Computed values

- ScAl7N8 in Cm, #8, W substitutional on Sc, atomically ordered alloy: HSE06 d_min(W–N), q = +3 1.86 Å, W off-site displacement, q = +3 0.02 Å, d_min(W–N), q = +2 1.90 Å, W off-site displacement, q = +2 0.05 Å, d_min(W–N), q = +1 1.96 Å, W off-site displacement, q = +1 0.14 Å
- InAl7N8 in Cm, #8, W substitutional on Al, chemically ordered alloy, 4b site, 4 N neighbors, mean bond length 1.90 Å: r²SCAN (remark: this charge state isn't settled) d_min(W–N), q = 0 2.02 Å, W off-site displacement, q = 0 0.24 Å, d_min(W–N), q = -1 2.04 Å, W off-site displacement, q = -1 0.29 Å
- c-BN, W in an interstitial position: r²SCAN d_min(W–N), q = +3 1.85 Å, d_min(W–N), q = +2 1.88 Å, d_min(W–B), q = +1 1.89 Å, d_min(W–B), q = 0 1.90 Å, d_min(W–B), q = -2 1.89 Å
- InN, W substitutional on In: HSE06 d_min(W–N), q = +3 1.87 Å, W off-site displacement, q = +3 0.01 Å
- wurtzite AlN in P63mc, W on Al's site: HSE06 d_min(W–N), q = +3 1.86 Å, W off-site displacement, q = +3 0.04 Å, d_min(W–N), q = +2 1.89 Å, W off-site displacement, q = +2 0.11 Å, d_min(W–N), q = +1 1.97 Å, W off-site displacement, q = +1 0.20 Å